First-principles data

According to r2SCAN, orthorhombic LaWSbO₆ [Pca2₁, orthorhombic] has a net magnetic moment μ of 0.00 μ_B/atom.

According to r²SCAN+rVV10, hexagonal Rb₁₃Ag₂P₅ [P6₃/mmc, hexagonal] has a net magnetic moment μ of 0.00 μ_B/atom.